Calculated properties

| Compound | Space group | Theory | Calculated band gap [eV] |
|---|---|---|---|
| MgIn2Se4 | R-3m | HSE06 | 1.29 |
| delafossite LuAgO2 | - | HSE06 | 3.50 |